DFT results

We ran optB88-vdW//rev-vdW-DF2 on the reaction NH3* + Br* → NH2* + HBr* on Si-terminated ZrSi2(021) (axes c < a < b) (remark: not checked against measurements) and found that its ΔrE for separately adsorbed species is 0.94 eV. When the reaction RuCp2 → C10H9Ru* + H* (by C-H scission, and then H2O leaves to the gas, taking the surface's OH with it; RuCp2 = bis(cyclopentadienyl)ruthenium) on Cu₂O(100) with 5.6×10¹⁴ cm⁻² bridging OH (copper native oxide model) (lateral cell area: 1.43 nm²) is calculated with optB88-vdW//r2SCAN+rVV10 (remark: r2SCAN+rVV10 missed its lab check on barriers; a lower path may exist), the transition-state energy relative to the adsorbed state is 1.58 eV and the apparent barrier (transition state vs. separated reactants) is 0.72 eV.